DFT results

compound  symmetry  system  theory  E_form [eV]
NaCd₂GaO₄  I4̄2m, #121  neutral V_O defect, vs. pure elements, 40 atoms/cell  r²SCAN  3.54